First-principles data

Calculations on an In atom (with a share of the trapped electrons; neighbours O at 2.16, 2.19 and 2.30 Å; nearest metal In at 2.90 Å; 3.25 Å from the defect) at an O vacancy holding one H (charge -1; as H on metal; the missing O was bonded to 2 In and 1 Ga; nearest metals Ga at 1.8 Å, In at 2.2 Å, Zn at 2.7 Å, Ga at 3.0 Å and In at 3.2 Å) in low-density a-InGaZnO4 model with ρ = 4.75 g·cm⁻³ with LAK on r²SCAN geometries (remark: such values missed their lab check, which had only other elements; a learned potential made the glass; it may ionize in a larger cell; metals trap two of the electrons, and in HSE06 such forms are almost never as stable as charge +1) yield a ¹¹⁵In quadrupolar coupling constant C_Q of -326 MHz and an asymmetry ηQ of the quadrupole coupling tensor of 0.28.
Calculations on an In atom (bonded to 5 O at 2.02 to 2.22 Å) in amorphous oxide with a metal composition of In:Ga:Zn = 2:1:1 (quenched structure 4, no defects) with HSE06 on r²SCAN geometries (remark: such values missed their lab check, which had only other elements; a learned potential made the glass; the sign means little, as η is near 1) yield a ¹¹⁵In quadrupolar coupling constant C_Q of 196 MHz.